First-principles data

VASP (PBE, rigid bands) gives a thin H–Ge₂Si₂–H layer compressed by 1% and carrying 1.5×10¹³ excess electrons per square centimeter a Stark shift of the band gap of 115 meV, a gate voltage Vg of 2.06 V and a capacitive effective thickness of 1.72 nm.
VASP (PBE, rigid bands) predicts that F|Ge2|F at +1.6% strain with 5×10¹² electrons per cm² has a Stark shift of the band gap of -10 meV.
VASP (PBE, rigid bands) predicts that H|Si3|NC at +1.5% strain with 12×10¹² electrons per cm² has a Stark shift of the band gap of -41 meV, a gate voltage Vg of 1.76 V and a capacitive effective thickness of 1.75 nm.
Quantum ESPRESSO (PBE, charged gate) gives CN|Ge1Si1Ge2Si1|F at −3% strain with 18×10¹² electrons per cm² a Stark shift of the band gap of -58 meV, a gate voltage Vg of -2.01 V and a capacitive effective thickness of 1.75 nm.